Simulation summary

crystal	case	method	remark	gas-phase electronic term ΔE‡_gas of the Gibbs energy of activation at 25 °C [kJ/mol]	implicit-solvent correction to the activation free energy at 25 °C [kJ/mol]	zero-point correction to the Gibbs free energy barrier at 25 °C [kJ/mol]	thermal enthalpy contribution to ΔG‡ at 25 °C [kJ/mol]
Ge-Si oxidation reaction of Ge(OH)2F-SiH3 (a molecular model of SiGe) with aqueous peroxyacetic acid	explicit solvation by 3 extra waters, 1 molar etchant, oxidation in more than one elementary step	ωB97M-V/SMD//B3LYP-D4	this method missed its lab check; ωB97M-V's barriers for Ge and SiGe are far above those from measured etch rates	-28.5	26.5	9.1	-5.5